At the HSE06 ΔSCF on r²SCAN geometries level, a vacancy of Ga next to a vacancy of Sb in zinc-blende GaSb (space group F-43m) (charge -2, atom: Ga with 4 Sb at 2.64 to 2.68 Å, 4.2 Å from the defect) (remark: such values missed their lab check, which had only other elements; one k-point can split like atoms by about 0.3 eV) shows a Ga 2p binding energy shift with respect to the pristine bulk of -0.60 eV.
According to r²SCAN ΔSCF, a Ga atom (with a share of the trapped electrons; neighbours O at 1.91, 1.92 and 1.94 Å; nearest metal Ga at 2.51 Å; 1.6 Å from the defect) at an O vacancy (charge 0; the missing O was bonded to 2 Ga and 1 Zn; nearest metals Ga at 1.5 Å, Ga at 1.6 Å, Zn at 3.3 Å, Ga at 3.3 Å and Ga at 3.5 Å) in amorphous gallium-zinc oxide (2:1 Ga:Zn) (remark: not checked against measurements; a learned potential made the glass) has a ΔBE(Ga 2p) relative to the Ga mean in the defect-free film of -0.34 eV.
According to HSE06 ΔSCF on r²SCAN geometries, a Ga atom (with a share of the trapped electrons; neighbours O at 1.93, 1.93 and 1.94 Å; nearest metal Zn at 2.47 Å; 1.46 Å from the defect) at an O vacancy (charge 0; the missing O was bonded to 2 Ga and 1 Zn; nearest metals Zn at 1.3 Å, Ga at 1.5 Å, Ga at 2.9 Å, Ga at 3.2 Å and Ga at 3.3 Å) in amorphous In-Ga-Zn oxide (In:Ga:Zn = 1:4:1) (remark: not checked against measurements; a learned potential made the glass) has a ΔBE(Ga 2p) relative to the Ga mean in the defect-free film of -0.18 eV.
At the r²SCAN ΔSCF level, a Ga atom (neighbours O at 1.81, 1.84, 1.84 and 1.94 Å; nearest metal Ga at 2.71 Å; 2.72 Å from the defect) at an O vacancy (charge +2; the missing O was bonded to 2 Ga and 1 Zn; nearest metals Zn at 2.2 Å, In at 2.5 Å, Ga at 2.7 Å, Ga at 3.0 Å and Zn at 3.2 Å) in non-crystalline In–Ga–Zn oxide with [In]:[Ga]:[Zn] = 2:3:1 (remark: not checked against measurements; a learned potential made the glass; without the cell's charged background, about 0.2 eV higher per unit of positive charge) shows a ΔBE(Ga 2p) relative to the Ga mean in the defect-free film of 0.46 eV.
At the HSE06 ΔSCF on r²SCAN geometries level, a Ga atom (neighbours O at 1.83, 1.84, 1.84 and 1.87 Å; nearest metal Zn at 3.07 Å) in amorphous In-Ga-Zn oxide (In:Ga:Zn = 1:1:4) (defect-free, quenched sample 5) (remark: not checked against measurements; a learned potential made the glass) shows a ΔBE(Ga 2p) relative to the Ga mean in the defect-free film of 0.16 eV.
According to LAK ΔSCF on r²SCAN geometries, a Ga atom (with a share of the trapped electrons; neighbours O at 1.94, 2.04 and 2.04 Å; H at 1.73 Å; nearest metal In at 2.66 Å; 1.53 Å from the defect) at an O vacancy holding one H (charge -1; as H on metal; the missing O was bonded to 1 In, 1 Ga and 1 Zn; nearest metals Ga at 1.5 Å, In at 1.9 Å, Zn at 2.4 Å, Ga at 3.4 Å and Ga at 3.6 Å) in non-crystalline In–Ga–Zn oxide with [In]:[Ga]:[Zn] = 2:1:1 (remark: not checked against measurements; a learned potential made the glass; it may ionize in a larger cell; metals trap two of the electrons, and in HSE06 such forms are almost never as stable as charge +1; without the cell's charged background, about 0.2 eV higher per unit of positive charge) has a ΔBE(Ga 2p) relative to the Ga mean in the defect-free film of -0.47 eV.
At the r²SCAN ΔSCF level, a Ga atom (neighbours O at 1.80, 1.80 and 1.81 Å; H at 1.67 Å; nearest metal Ga at 3.05 Å; 1.67 Å from the defect) at an O vacancy holding two H (charge 0; as two H on metals; the missing O was bonded to 2 Ga and 1 Zn; nearest metals Ga at 1.8 Å, Ga at 1.9 Å, Zn at 2.5 Å, Ga at 2.6 Å and Zn at 3.2 Å) in non-crystalline In–Ga–Zn oxide with [In]:[Ga]:[Zn] = 1:3:6 (remark: not checked against measurements; a learned potential made the glass) shows a ΔBE(Ga 2p) relative to the Ga mean in the defect-free film of 0.12 eV.
According to HSE06 ΔSCF on r²SCAN geometries, a Ga atom (with a share of the trapped electrons; neighbours O at 1.83, 1.91 and 1.91 Å; nearest metal Ga at 2.52 Å; 1.5 Å from the defect) at an O vacancy with one H 2.8 Å away (charge -1; as H on metal; the missing O was bonded to 3 Ga; the metals nearest to the vacant site are Ga at 1.5 Å, Ga at 1.6 Å, Ga at 2.5 Å, Zn at 3.3 Å and Zn at 3.7 Å) in amorphous Ga-Zn oxide (Ga:Zn = 1:2) (remark: not checked against measurements; a learned potential made the glass; metals trap two of the electrons, and in HSE06 such forms are almost never as stable as charge +1; without the cell's charged background, about 0.2 eV higher per unit of positive charge) has a ΔBE(Ga 2p) relative to the Ga mean in the defect-free film of -0.34 eV.
According to LAK ΔSCF on r²SCAN geometries, a Ga atom (neighbours O at 1.83, 1.84, 1.88 and 1.91 Å; nearest metal Ga at 3.06 Å; 2.39 Å from the defect) at interstitial H (charge +1; as a hydroxyl; nearest metals Ga at 2.3 Å, Ga at 2.4 Å, Ga at 2.7 Å, Ga at 2.7 Å and Ga at 3.0 Å) in a-Ga2O3 (remark: not checked against measurements; a learned potential made the glass; without the cell's charged background, about 0.2 eV higher per unit of positive charge) has a ΔBE(Ga 2p) relative to the Ga mean in the defect-free film of 0.59 eV.
At the PBEsol ΔSCF on HSE06 geometries level, a Ga atom (bonded to 1 O at 1.88 Å, 2 N at 1.91 Å and 1 F at 1.92 Å; bonded to the added F; 0.8 Å into the Al0.25Ga0.75N from the interface at the Ga face (0001) of Al0.25Ga0.75N) at an N vacancy with added F (charge 0; 0.6 Å into the Al0.25Ga0.75N from the interface at the Ga face (0001) of Al0.25Ga0.75N) in a stack of Al2O3 on Al0.25Ga0.75N(0001) (remark: atoms' shifts narrowly missed their lab check; one small model of the interface; the glass has partly ordered) shows a Ga 2p XPS peak shift towards higher binding energy from the mean peak position inside defect-free Al0.25Ga0.75N of 1.00 eV, a Ga 2p binding energy shift due to initial-state effects, relative to the line averaged over the Al0.25Ga0.75N interior before the defect is introduced of 0.71 eV and a final-state contribution to the Ga 2p binding-energy shift relative to the mean line inside defect-free Al0.25Ga0.75N of 0.29 eV.
According to r²SCAN ΔSCF, a Ga atom (neighbours O at 1.81, 1.82, 1.89 and 1.93 Å; nearest metal Ga at 2.79 Å; 2.06 Å from the defect) at an O vacancy (charge +2; the missing O was bonded to 3 Ga; nearest metals Ga at 1.7 Å, Ga at 2.1 Å, Ga at 2.2 Å, Ga at 2.5 Å and Ga at 3.3 Å) in amorphous In-Ga oxide (In:Ga = 1:5) (remark: not checked against measurements; a learned potential made the glass; without the cell's charged background, about 0.2 eV higher per unit of positive charge) has a ΔBE(Ga 2p) relative to the Ga mean in the defect-free film of 0.50 eV.
At the r²SCAN ΔSCF level, Ga incorporated on the Si sublattice neighboring P incorporated on the Ge sublattice in zincblende Si0.5Ge0.5 (an ordered alloy, charge 0, atom: Ga with 3 Ge at 2.42 to 2.43 Å and 1 P at 2.44 Å, part of the defect) (remark: such values missed their lab check, which had only other elements; one k-point can split like atoms by about 0.3 eV) shows a Ga 2p core-level binding energy shift relative to substitutional Ga on the Si site in charge state -1 of 0.66 eV, an initial-state Ga 2p binding-energy shift with respect to the Ga_Si defect with charge -1 of 0.58 eV and a final-state component of the Ga 2p CLS (vs. Ga_Si with q = -1) of 0.08 eV.
At the HSE06 ΔSCF on r²SCAN geometries level, a Ga atom (neighbours O at 1.80, 1.84, 1.84 and 1.89 Å; nearest metal Zn at 2.99 Å) in amorphous In-Ga-Zn oxide (In:Ga:Zn = 2:1:2) (defect-free, quenched sample 6) (remark: not checked against measurements; a learned potential made the glass) shows a ΔBE(Ga 2p) relative to the Ga mean in the defect-free film of 0.03 eV.
At the LAK ΔSCF on r²SCAN geometries level, a Ga atom (neighbours O at 1.80, 1.81, 1.82 and 1.84 Å; nearest metal Zn at 3.01 Å; 3.75 Å from the defect) at an O vacancy (charge +2; the missing O was bonded to 1 In and 2 Ga; nearest metals In at 2.2 Å, Ga at 2.4 Å, Ga at 3.2 Å, In at 3.7 Å and Ga at 3.8 Å) in non-crystalline In–Ga–Zn oxide with [In]:[Ga]:[Zn] = 3:2:1 (remark: not checked against measurements; a learned potential made the glass; without the cell's charged background, about 0.2 eV higher per unit of positive charge) shows a ΔBE(Ga 2p) relative to the Ga mean in the defect-free film of -0.13 eV.
At the r²SCAN ΔSCF level, the metal atom (of those within 4 Å) whose 1s level changes most at interstitial H (charge +1) in amorphous Ga-Zn oxide (Ga:Zn = 1:1) (remark: not checked against measurements; a learned potential made the glass; without the cell's charged background, about 0.2 eV higher per unit of positive charge; some sites include a lasting rearrangement of the glass) shows an average Ga 2p chemical shift at 18 gallium sites from the mean gallium binding energy in the defect-free film of 0.31 eV, a Ga 2p CLS (min. of 18 Ga sites, site BE minus average Ga BE in the defect-free film) of -0.39 eV, a highest gallium 2p binding-energy shift among the 18 sites occupied by gallium, with that element's mean in the defect-free film taken as zero of 0.73 eV, a Ga 2p core-level shift (CLS) averaged over the 14 sites with 4 O as bonded neighbours and referenced to the mean Ga binding energy in the defect-free film of 0.28 eV, a Ga 2p core-level shift (CLS) averaged over the 4 sites with 5 O as bonded neighbours and referenced to the mean Ga binding energy in the defect-free film of 0.43 eV and an average Zn 2p chemical shift at 14 zinc sites from the mean zinc binding energy in the defect-free film of 0.37 eV.
According to HSE06 ΔSCF on r²SCAN geometries, Nb incorporated on the Ga sublattice in zincblende GaP (charge +2, atom: Ga with 4 P at 2.35 to 2.43 Å, 3.9 Å from the defect) (remark: such values missed their lab check, which had only other elements; one k-point can split like atoms by about 0.3 eV) has a Ga 2p binding energy shift with respect to the pristine bulk of 0.64 eV.
At the PBEsol ΔSCF on HSE06 geometries level, a Ga atom (bonded to 3 N at 1.87 to 1.89 Å; 0.0 Å from the defect's centre; 1.2 Å into the GaN from the interface at the Ga face (0001) of GaN) at a Ga dangling bond (backed by three N) (charge +1; 1.2 Å into the GaN from the interface at the Ga face (0001) of GaN) in a stack of Al2SiO5/GaN(0001) (remark: atoms' shifts narrowly missed their lab check; one small model of the interface) shows an E_B(Ga 2p, with defect) − E_B(Ga 2p, same atom without defect) of 1.60 eV, an initial-state part of the defect-induced Ga 2p BE shift (same atom, with vs. without the defect) of 1.60 eV and a final-state contribution to the Ga 2p core-level shift relative to the same atom without the defect of 0.00 eV.
According to HSE06 ΔSCF on r²SCAN geometries, Cu incorporated on the Ga sublattice neighboring an As vacancy defect in cubic GaAs (charge +1, atom: Ga with 3 As at 2.39 to 2.40 Å, 3.0 Å from the defect) (remark: such values missed their lab check, which had only other elements; one k-point can split like atoms by about 0.3 eV) has a Ga 2p binding energy shift with respect to the pristine bulk of 0.90 eV.
According to HSE06 ΔSCF on r²SCAN geometries, a Ga atom (with a share of the trapped electrons; neighbours O at 1.89, 1.95 and 2.01 Å; nearest metal In at 2.78 Å; 1.53 Å from the defect) at an O vacancy (charge 0; the missing O was bonded to 3 Ga; nearest metals Ga at 1.5 Å, In at 2.2 Å, Ga at 2.8 Å, Ga at 2.9 Å and Ga at 3.4 Å) in amorphous indium-gallium oxide (1:2 In:Ga) (remark: not checked against measurements; a learned potential made the glass) has a ΔBE(Ga 2p) relative to the Ga mean in the defect-free film of -0.68 eV.
According to r²SCAN ΔSCF on HSE06 geometries, a Ga atom (bonded to 1 O at 1.91 Å and 3 N at 1.93 to 1.94 Å; bonded to the added O; 1.7 Å into the GaN from the interface at the N face (000-1) of GaN) at an N dangling bond (backed by three Ga) with O in place of the N (charge 0; 1.2 Å into the GaN from the interface at the N face (000-1) of GaN) in a stack of Al2O3/GaN(0001) (remark: atoms' shifts narrowly missed their lab check; one small model of the interface; the glass has partly ordered) has an E_B(Ga 2p, with defect) − E_B(Ga 2p, same atom without defect) of 0.19 eV.
According to r²SCAN ΔSCF on HSE06 geometries, a Ga atom (bonded to 4 N at 1.91 to 1.96 Å; 3.7 Å from the defect's centre; 3.6 Å into the Al0.25Ga0.75N from the interface at the N face (000-1) of GaN) at interstitial H (charge -1; 0.3 Å into the Al0.25Ga0.75N from the interface at the N face (000-1) of GaN) in a stack of pseudomorphic Al0.25Ga0.75N on GaN(0001) (remark: atoms' shifts narrowly missed their lab check; one small model of the interface; the alloy is an ordered stand-in; includes this model's interface dipole) has a Ga 2p XPS peak shift towards higher binding energy from the mean peak position inside defect-free GaN of -0.38 eV.
At the r²SCAN ΔSCF on HSE06 geometries level, a Ga atom (bonded to 3 O at 1.87 to 1.91 Å and 1 N at 1.90 Å; bonded to the added N; 2.6 Å into the amorphous InGaZn4O7 from the interface) at an O vacancy with added N (charge -1; 0.9 Å into the amorphous InGaZn4O7 from the interface) in a stack of a-Al2O3-coated a-InGaZn4O7 (remark: atoms' shifts narrowly missed their lab check; one small model of the interface) shows a Ga 2p core-electron binding energy shift (ΔCEBE), zeroed at the interior average of the amorphous InGaZn4O7 film without the defect of -0.56 eV.
At the HSE06 ΔSCF level, a Ga atom (bonded to 4 O at 1.81 to 1.90 Å; 4.0 Å from the defect's centre; 3.0 Å into the amorphous InGaZnO4 from the interface) at an O vacancy with added H (charge +3; 3.0 Å into the amorphous InGaZnO4 from the interface) in a stack of a-SiO2-coated a-InGaZnO4 (remark: atoms' shifts narrowly missed their lab check; one small model of the interface; includes a wider rearrangement of the stack; an unsure alignment; atoms move off their sites; the passivant doesn't stay bonded at the defect) shows a Ga 2p core-electron binding energy shift (ΔCEBE), zeroed at the interior average of the amorphous InGaZnO4 film without the defect of 0.00 eV.
According to LAK ΔSCF on r²SCAN geometries, a Ga atom (with a share of the trapped electrons; neighbours O at 1.90, 1.91, 1.97 and 2.34 Å; nearest metal Ga at 2.65 Å; 1.53 Å from the defect) at an O vacancy (charge 0; the missing O was bonded to 3 Ga; nearest metals Ga at 1.5 Å, Ga at 1.6 Å, Ga at 2.2 Å, Ga at 3.1 Å and Zn at 3.5 Å) in amorphous gallium-zinc oxide (5:1 Ga:Zn) (remark: not checked against measurements; a learned potential made the glass) has a ΔBE(Ga 2p) relative to the Ga mean in the defect-free film of -0.26 eV.
At the HSE06 ΔSCF on r²SCAN geometries level, a metal with a share of the trapped electrons at interstitial H (charge -1; with two electrons trapped on metals) in amorphous gallium-zinc oxide (1:5 Ga:Zn) (remark: not checked against measurements; a learned potential made the glass; without the cell's charged background, about 0.2 eV higher per unit of positive charge; some sites may ionize in a larger cell; most sites include a lasting rearrangement of the glass; most sites are probably less stable than at charge +1) shows an average Ga 2p chemical shift at 11 gallium sites from the mean gallium binding energy in the defect-free film of -0.58 eV, a Ga 2p CLS (min. of 11 Ga sites, site BE minus average Ga BE in the defect-free film) of -1.09 eV and a highest gallium 2p binding-energy shift among the 11 sites occupied by gallium, with that element's mean in the defect-free film taken as zero of -0.22 eV.
At the r²SCAN ΔSCF on HSE06 geometries level, a Ga atom (bonded to 1 F at 1.76 Å and 3 N at 1.91 to 1.94 Å; bonded to the added F; 0.9 Å into the GaN from the interface at the Ga face (0001) of GaN) at a Ga dangling bond (backed by three N) with added F (charge 0; at the interface at the Ga face (0001) of GaN) in a stack of SiO2 on the polar faces of GaN (remark: atoms' shifts narrowly missed their lab check; one small model of the interface) shows an E_B(Ga 2p, with defect) − E_B(Ga 2p, same atom without defect) of 0.28 eV.
At the HSE06 ΔSCF on r²SCAN geometries level, a Ga atom (with a share of the trapped electrons; neighbours O at 1.89, 1.93 and 1.96 Å; nearest metal In at 2.77 Å; 1.69 Å from the defect) at an O vacancy with one H 3.2 Å away (charge -1; as H on metal; the missing O was bonded to 3 In and 1 Ga; the metals nearest to the vacant site are Ga at 1.7 Å, In at 1.8 Å, In at 2.5 Å, Ga at 3.6 Å and Ga at 3.7 Å) in amorphous indium-gallium oxide (1:1 In:Ga) (remark: not checked against measurements; a learned potential made the glass; metals trap two of the electrons, and in HSE06 such forms are almost never as stable as charge +1; without the cell's charged background, about 0.2 eV higher per unit of positive charge) shows a ΔBE(Ga 2p) relative to the Ga mean in the defect-free film of -0.48 eV.
According to r²SCAN ΔSCF, a Ga atom (neighbours O at 1.81, 1.89, 1.89, 1.92 and 2.35 Å; nearest metal Zn at 2.76 Å) in non-crystalline In–Ga–Zn oxide with [In]:[Ga]:[Zn] = 1:3:2 (quenched, defect-free, sample ID 6) (remark: not checked against measurements; a learned potential made the glass) has a ΔBE(Ga 2p) relative to the Ga mean in the defect-free film of -0.32 eV.
According to r²SCAN ΔSCF, Ga incorporated on the Al sublattice neighboring S incorporated on the N sublattice in wurtzite AlN (space group P63mc, No. 186) (charge +1, atom: Ga with 3 N at 1.90 to 1.91 Å and 1 S at 2.23 Å, part of the defect) (remark: such values missed their lab check, which had only other elements) has a Ga 2p core-level binding energy shift relative to substitutional Ga on the Al site in charge state 0 of 0.77 eV, an initial-state Ga 2p binding-energy shift with respect to the Ga_Al defect with charge 0 of 0.91 eV and a final-state component of the Ga 2p CLS (vs. Ga_Al with q = 0) of -0.14 eV.
At the LAK ΔSCF on r²SCAN geometries level, a Ga atom (neighbours O at 1.95, 1.95, 1.97 and 2.11 Å; H at 1.58 Å; nearest metal Zn at 2.87 Å; 1.58 Å from the defect) at an O vacancy holding two H (charge 0; as two H on metals; the missing O was bonded to 1 In, 1 Ga and 1 Zn; nearest metals Zn at 1.8 Å, Ga at 2.1 Å, In at 2.6 Å, Ga at 3.1 Å and Ga at 3.2 Å) in non-crystalline In–Ga–Zn oxide with [In]:[Ga]:[Zn] = 1:2:1 (remark: not checked against measurements; a learned potential made the glass) shows a ΔBE(Ga 2p) relative to the Ga mean in the defect-free film of 0.08 eV.
At the HSE06 ΔSCF on r²SCAN geometries level, a Ga atom (neighbours O at 1.83, 1.84 and 1.85 Å; H at 1.62 Å; nearest metal Ga at 3.08 Å; 1.62 Å from the defect) at an O vacancy with one H 3.1 Å away (charge -1; as H on metal; the missing O was bonded to 2 Ga and 1 Zn; the metals nearest to the vacant site are In at 1.8 Å, Zn at 2.1 Å, Ga at 2.7 Å, In at 3.0 Å and Ga at 3.1 Å) in non-crystalline In–Ga–Zn oxide with [In]:[Ga]:[Zn] = 1:1:2 (remark: not checked against measurements; a learned potential made the glass; it may ionize in a larger cell; metals trap two of the electrons, and in HSE06 such forms are almost never as stable as charge +1; without the cell's charged background, about 0.2 eV higher per unit of positive charge) shows a ΔBE(Ga 2p) relative to the Ga mean in the defect-free film of -0.18 eV.
According to r²SCAN ΔSCF on HSE06 geometries, a Ga atom (bonded to 3 As at 2.41 to 2.45 Å; 3.5 Å from the defect's centre; 2.9 Å into the In0.5Ga0.5As from the interface) at an As dangling bond (backed by one As, one Ga and one In) with O in place of the As (charge 0; 1.5 Å into the In0.5Ga0.5As from the interface) in a stack of As-terminated In0.5Ga0.5As(001) capped with Al2O3 (remark: atoms' shifts narrowly missed their lab check; one small model of the interface; the alloy is an ordered stand-in) has a Ga 2p XPS peak shift towards higher binding energy from the mean peak position inside defect-free In0.5Ga0.5As of 0.30 eV.